electron-attachment-induced NH2 loss from gas-phase RuCl(NH2) giving RuCl⁻ by ωB97M-V//ωB97X-D3(BJ) (remark: not checked against measurements) -> E_th (thermochemical, 0 K) 1.67 eV
ionizing electron–Rh(SiH3)(CO)2 collision producing Rh(SiH3)(CO) + CO⁺ + 2e in the gas phase by ωB97M-V//ωB97X-D3(BJ) (remark: not checked against measurements) -> E_th (thermochemical, 0 K) 15.66 eV